[LDA] Hf1 N2 O1 Ti2 [I4mm], ε_biax = -3% in the (001) plane: a = 2.956 angstrom, lattice parameter c = 13.11 angstrom, crystal density = 9.222 g/cm³, average nearest-neighbor distance ⟨dNN⟩ = 2.060 angstrom, smallest first-neighbour distance of oxygen = 2.101 angstrom, distance from O to its farthest first-shell neighbor = 2.275 angstrom
[vdW-DF-cx] Hg1 Y1 [Pm-3m], ε_biax = +1% in the (001) plane: density of states within about 0.2 eV of the Fermi energy = 1.163 states/eV per atom, ⟨vF⟩ = 3.096 10⁵ m/s, strain energy per atom = 1.301 meV per atom, average in-plane stress (tensile positive) = 0.810 GPa